Simulation summary

[HSE06] Y5CuIn4 [P4/mmm, No. 123] (remark: doubtful: it includes the strain energy of another functional's geometry): E_form = -0.54 eV atom⁻¹
[PET-MAD-S 1.6 (machine-learned potential)] TaRhP [P31m, No. 157], neutral C interstitial defect, 27-atom cell, μ_i = μ_i(pure element): defect formation enthalpy ΔH_f = 1.60 eV
[r2SCAN] CoTi2Ge2(100) slab [P4/mbm, No. 127], 9.1 Å slab: average nearest-neighbor distance = 2.412 Å, slab thickness between the outermost nuclei = 8.423 Å, minimum atomic pair distance r_min = 2.279 Å
[mBEEF] VWMoRu [F-43m, No. 216], neutral vacancy on the W sublattice, calculated in a cell of 32 atoms: DOS near E_F (about ±0.4 eV) = 0.769 states/eV per atom
[AM05] β′-Mg9Si5, Pb-for-Si substitution (site 3 of 3), 1/10 substitution (remark: doubtful: it includes the strain energy of another functional's geometry): substitutional energy = 0.32 eV
[PBEsol] CaPb4Te2Se3 [Cm, No. 8] (remark: doubtful): average electron effective mass = 0.21 m_e
[PET-MAD-S 1.6+D3(BJ) (machine-learned potential)] As5P [Aem2, No. 39], nanosheet, 2 monolayers: cleavage energy = 0.51 J/m²
[HSE12] TiNbMoGa [P4mm], Pb substituting for Ga, 1 in 8: DOS near E_F (about ±0.4 eV) = 0.265 states/eV per atom
[HSE12] Hf3CuC(110) slab [Cmcm, No. 63], 12.6 Å slab: E_vac − E_F = 3.16 eV
[PBEsol] Ti3SnC [Cmcm, No. 63], neutral He interstitial defect, calculated in a cell of 30 atoms: DOS near E_F (about ±0.4 eV) = 0.630 states/eV per atom
[PET-OMAD-S (machine-learned potential)] Zr6RuSn2 [P-62m, No. 189], neutral H interstitial defect, 27-atom cell, μ_i = μ_i(pure element): defect formation enthalpy ΔH_f = -0.80 eV
[HSE06] Hf5Zr2C3N4 [Cm, No. 8], Sn-for-Zr substitution (next to 3 C and 3 N), 1/6 substitution (remark: doubtful: it includes the strain energy of another functional's geometry): substitutional energy = 6.31 eV
[PBEsol] PtAu4 [I4/m], neutral Pt interstitial, 30-atom cell: DOS near E_F (about ±0.4 eV) = 0.429 states/eV per atom
[vdW-DF] BaLaBi [I4/mmm], neutral La vacancy, 30-atom cell, from the pure elements (remark: doubtful: it includes the strain energy of another functional's geometry): defect formation enthalpy ΔH_f = 0.42 eV
[HSE06] Cu2CdGeSe2Te2 [C2, No. 5], Fe-for-Ge substitution, 1/4 substitution: calculated largest spacing between adjacent energy levels near the Fermi level = 0.651 eV, calculated occupied-unoccupied gap = 0.000 eV, total spin moment m_s of the cell = 4 μ_B, maximum site-projected spin moment = 3.703 μ_B
[r2SCAN] Sc4SbTeSeS [P2/m, No. 10]: incompressibility = 80 GPa
[HSE06] HfPtSe2Te2, neutral vacancy on the Hf sublattice in a sheet, calculated in a cell of 36 atoms: calculated largest spacing between adjacent energy levels near the Fermi level = 0.523 eV, calculated occupied-unoccupied gap = 0.000 eV
[r2SCAN+rVV10] BaCoO3 [Cmcm], (100) surface, 8.5 Å film: E_vac − E_F = 4.83 eV
[r2SCAN+D3(BJ)] 2H-niobium disulfide [P63/mmc, No. 194], Ru-for-Nb substitution, 1/8 substitution: a-axis length = 3.305 Å, unit-cell edge length c = 11.97 Å, average distance from the impurity site to the 6 nearest atoms = 2.411 Å, volume change per atom = -1.313 %
[PET-MAD-S 1.6 (machine-learned potential)] TiTa2Ge6 [C222, No. 21]: V/N = 15.8 Å^3/atom
[mBEEF] ordered In0.75Ga0.25P0.75Sb0.25 [Amm2, No. 38]: hole eff. mass (directional harmonic avg.) = 0.126 m_e
[r2SCAN] Y6Al2O [Fm-3m]: DOS near E_F (about ±0.2 eV) = 0.862 states/eV per atom
[HSE06] Sc2Te3 (scandium(III) telluride) [P-1, No. 2], neutral Cu interstitial defect, Te-rich environment, 30 atoms per supercell (remark: doubtful: it includes the strain energy of another functional's geometry): defect formation enthalpy ΔH_f = 0.66 eV
[r2SCAN] A15 Ta3Sn, Be-for-Sn substitution, 6.25% Be-doped (remark: doubtful: the k-mesh, or the interpolation on it, may be too coarse): DOS near E_F (about ±0.4 eV) = 0.932 states/eV per atom